Computed values

We ran r2SCAN on Na2Li2TcO4 [C2/m] and found that its separation of the two highest valence bands in the VBM spin channel is 0.01 eV.

We ran r2SCAN on Lu6NpO12 [R-3] and found that its separation of the two highest valence bands in the VBM spin channel is 0.10 eV and its magnitude of the VBM offset between spin channels is 0.13 eV.

When triclinic La2CoRuO8 (lanthanum cobalt ruthenium oxide) [P-1] is calculated with r2SCAN+U, the separation of the two highest valence bands in the VBM spin channel is 0.11 eV.

When orthorhombic SrCuF4 (strontium copper fluoride) [Cmc21] is calculated with r2SCAN, the separation of the two highest valence bands in the VBM spin channel is 0.00 eV.

When monoclinic Na3UNp2S6 (sodium uranium neptunium sulfide) [C2/m] is calculated with r2SCAN, the separation of the two highest valence bands in the VBM spin channel is 0.00 eV.

We ran r2SCAN+U on monoclinic Fe2Si2O7 [P21/c] and found that its separation of the two highest valence bands in the VBM spin channel is 0.00 eV.

We ran r2SCAN on monoclinic Cs3PuP2O8 [C2/m] and found that its separation of the two highest valence bands in the VBM spin channel is 0.13 eV and its magnitude of the VBM offset between spin channels is 2.71 eV.

We ran r2SCAN+U+rVV10 on monoclinic Mo2Br8Cl [C2/m] and found that its separation of the two highest valence bands in the VBM spin channel is 0.26 eV.

When triclinic SrCaCuP2O8 [P-1] is calculated with r2SCAN, the separation of the two highest valence bands in the VBM spin channel is 0.00 eV.

We ran r2SCAN on monoclinic KAgBeF5 (potassium silver beryllium fluoride) [C2/c] and found that its separation of the two highest valence bands in the VBM spin channel is 0.12 eV.

We ran r2SCAN on trigonal SrAlOsO6 (strontium aluminum osmium oxide) [P312] and found that its separation of the two highest valence bands in the VBM spin channel is 1.67 eV.

When rhombohedral CoFe2P3O12 [R-3c] is calculated with r2SCAN+U, the separation of the two highest valence bands in the VBM spin channel is 0.00 eV.

When TlAg2SnBr8 [P-1] is calculated with r2SCAN+rVV10, the separation of the two highest valence bands in the VBM spin channel is 0.02 eV.

When Li3Ti2V2O8 [C2/m] is calculated with r2SCAN+U, the separation of the two highest valence bands in the VBM spin channel is 0.21 eV.

We ran r2SCAN+rVV10 on monoclinic C11H15CrN2O10 [C2/c] and found that its separation of the two highest valence bands in the VBM spin channel is 0.10 eV.

We ran r2SCAN+rVV10 on monoclinic PuH2Br6 [C2/c] and found that its separation of the two highest valence bands in the VBM spin channel is 0.00 eV.